Computed values

Q: What does PBEsol+DMFT give for Cu substituting for Mn (site 2 of 2) in MnSb2Te4 in P-1 (1 in 4) (remark: not the ground state)?
A: The largest paramagnetic-state d-shell local moment at long times is 4.607 μB and the highest instantaneous on-site magnetic moment of the d electrons is 4.654 μB.

Q: What does PBEsol+DMFT give for a Va_Pd⁰ center (next to 4 Nb and 8 Pd) in ZnPd₆Nb in P4/mmm (32-atom cell)?
A: The largest paramagnetic-state d-shell local moment at long times is 0.055 μB and the highest instantaneous on-site magnetic moment of the d electrons is 1.738 μB.

Task: estimate the PBEsol+DMFT result for an O_N center in PdMn₂N in C2/m (1 in 8).
Answer: largest paramagnetic-state d-shell local moment at long times 3.706 μB and highest instantaneous on-site magnetic moment of the d electrons 3.871 μB

Q: What does PBEsol+DMFT give for CrNb₂Ta₃C₆ in P3m1?
A: The largest paramagnetic-state d-shell local moment at long times is 1.564 μB and the highest instantaneous on-site magnetic moment of the d electrons is 2.366 μB.

Task: estimate the PBEsol+DMFT result for a (001)-oriented surface of RuY₃Ba in Pmma (6.6 Å film).
Answer: largest paramagnetic-state d-shell local moment at long times 0.047 μB, highest instantaneous on-site magnetic moment of the d electrons 1.443 μB and QP mass enhancement 1.007

Task: estimate the PBEsol+DMFT result for the (001) surface of Fe8Al2Si in C2/m (15.8 Å film).
Answer: largest paramagnetic-state d-shell local moment at long times 2.292 μB and highest instantaneous on-site magnetic moment of the d electrons 2.580 μB

Task: estimate the PBEsol+DMFT result for AlFe₂Mn in I4/mmm.
Answer: largest paramagnetic-state d-shell local moment at long times 2.327 μB and highest instantaneous on-site magnetic moment of the d electrons 2.788 μB

Q: What does PBEsol+DMFT give for Ir substituting for Co in Co2ZrSi2 in I4/mmm (25% Ir)?
A: The largest paramagnetic-state d-shell local moment at long times is 0.177 μB and the highest instantaneous on-site magnetic moment of the d electrons is 1.362 μB.